| formula | case | method | remark | wavenumber of the stiffest harmonic H mode [cm^-1] | Bader atomic charge of H [e] |
|---|---|---|---|---|---|
| H at an interstitial site in amorphous In-Ti oxide (In:Ti = 5:1 at. ratio) | charge -1, with H bonded to In at 1.75 Å, and 2.62 Å from the nearest O | DFT-r2SCAN | a learned potential made the glass; this method's wavenumbers just missed their lab check | 1682 | -0.39 |
| H at an interstitial site in amorphous In-Mg oxide (In:Mg = 5:1 at. ratio) | charge -1, with H bonded to In at 1.75 Å, Mg at 2.42 Å, and 2.51 Å from the nearest O | DFT-r2SCAN | a learned potential made the glass; this method's wavenumbers just missed their lab check | 1678 | -0.44 |
| H at an interstitial site in amorphous In-Sn oxide (In:Sn = 9:1 at. ratio) | charge -1, with H bonded to In at 1.71 Å, and 2.36 Å from the nearest O | DFT-r2SCAN | a learned potential made the glass; this method's wavenumbers just missed their lab check | 1813 | -0.32 |
| substitutional H on an O site in amorphous indium tungsten oxide (In/W = 5/1) | charge +1, with H bonded to In at 1.88 Å, In at 2.03 Å, In at 2.33 Å, and 2.63 Å from the nearest O | DFT-r2SCAN | a learned potential made the glass; this method's wavenumbers just missed their lab check | 1376 | -0.47 |
| an O vacancy holding one H in amorphous In-Y oxide (In:Y = 5:1) | charge +1, with H bonded to In at 1.85 Å, In at 1.98 Å, and 2.71 Å from the nearest O | DFT-r2SCAN | a learned potential made the glass; this method's wavenumbers just missed their lab check | 1551 | -0.45 |
| interstitial H in a non-crystalline In-Ga-Sn mixed oxide (In:Ga:Sn = 4:1:1 by moles of metal) | charge -1, with H bonded to In at 1.78 Å, and 2.40 Å from the nearest O | DFT-r2SCAN | a learned potential made the glass; this method's wavenumbers just missed their lab check | 1560 | -0.42 |
| substitutional H on an O site in amorphous indium scandium oxide (In/Sc = 5/1) | charge +1, with H bonded to In at 1.90 Å, Sc at 2.19 Å, In at 2.31 Å, and 2.51 Å from the nearest O | DFT-r2SCAN | a learned potential made the glass; this method's wavenumbers just missed their lab check | 1235 | -0.53 |
| H at an interstitial site in amorphous In-Ge oxide (In:Ge = 5:1 at. ratio) | charge -1, with H bonded to In at 1.71 Å, and 2.30 Å from the nearest O | DFT-r2SCAN | a learned potential made the glass; this method's wavenumbers just missed their lab check | 1832 | -0.32 |